PET-MAD-S 1.6 (machine-learned potential) run on AuPd2RhMg4 (#166), neutral magnesium on the rhodium site, vs. pure elements, 32 atoms/cell finished: formation energy = 1.05 eV
HSE run on AlPt3Sc2 (#166), neutral interstitial oxygen atom, vs. pure elements, 24 atoms/cell (remark: doubtful: it includes the strain energy of another functional's geometry) finished: formation energy = -2.82 eV
SCAN+rVV10 run on ordered In4.5Ga0.5Sn (#123), neutral gallium on the indium site (site 3 of 4), vs. pure elements, 24 atoms/cell (remark: doubtful: it includes the strain energy of another functional's geometry) finished: formation energy = 0.19 eV
GGA-PBEsol run on PtCuAl2 (Fm-3m), neutral Pt-on-Cu antisite, 32-atom cell, from the pure elements finished: formation energy = -1.16 eV
DFT-LDA run on ZrSn2Se6 (P-3m1), neutral Sn-on-Zr antisite, 36-atom cell, from the pure elements (remark: doubtful: it includes the strain energy of another functional's geometry) finished: formation energy = 3.67 eV
GGA-PBEsol run on Ca2CoPt3Si4 (P-4m2), neutral Si vacancy (site 2 of 3), 30-atom cell, from the pure elements finished: formation energy = 1.57 eV
N12 run on Al3RuHf2 (#166), neutral aluminum vacancy defect, vs. pure elements, 24 atoms/cell finished: formation energy = 2.76 eV
rMS-RPBEl run on AlFe8Ti3 (#156), neutral titanium vacancy defect (next to 12 Fe and 4 Ti), vs. pure elements, 36 atoms/cell (remark: doubtful: it includes the strain energy of another functional's geometry) finished: formation energy = 4.19 eV
PET-MAD-S 1.6 (machine-learned potential) run on AlGaIn2Sb4 (#115), neutral aluminum vacancy defect, vs. pure elements, 32 atoms/cell finished: formation energy = 2.51 eV
HSE run on AlPt7 (#225), neutral aluminum vacancy defect, 32-atom host supercell, Al-rich regime (remark: doubtful: it includes the strain energy of another functional's geometry) finished: formation energy = 3.44 eV
HSE run on HfTa5Mo6 (Immm), neutral Ta vacancy (site 3 of 3), 24-atom cell, from the pure elements (remark: doubtful: it includes the strain energy of another functional's geometry) finished: formation energy = 5.30 eV
MACE-MPA-0 (machine-learned potential) run on InAl3P4 (Pm), neutral H interstitial, 32-atom cell, from the pure elements finished: formation energy = 0.93 eV
GGA-PBEsol run on NbTi4ZrN6 (#156), neutral nitrogen vacancy defect (site 4 of 6), vs. pure elements, 48 atoms/cell (remark: doubtful: the cells may differ in a second way, such as a distortion that only some of them made, so their differences needn't come from the stated change) finished: formation energy = 2.80 eV
PET-OMat-S (machine-learned potential) run on PtCa2Ge2 (#12), neutral germanium vacancy defect (4-fold site), vs. pure elements, 30 atoms/cell finished: formation energy = 1.48 eV
GGA-PBEsol run on InCu4Pd7 (#2), neutral palladium vacancy defect (site 3 of 4), vs. pure elements, 24 atoms/cell finished: formation energy = 1.35 eV
r²SCAN run on Cs5Nb2S4Br9 (Immm), neutral Nb vacancy, 40-atom cell, from the pure elements finished: formation energy = 6.04 eV